Simulation summary

LiMgNiZnGa2 (P3m1) was studied in r2SCAN, with independent particles, where its imaginary part of the film's refractive index at 248 nm equals 2.60 and its thin-film refractive index (n) at λ = 248 nm equals 0.88.